amorphous InGaZnO4, In atom (bonded to 6 O at 2.04 to 2.44 Å), defect-free, quenched sample 7 | LAK on r²SCAN geometries (remark: such values missed their lab check, which had only other elements; a learned potential made the glass) | quadrupole coupling constant C_Q of ¹¹⁵In 200 MHz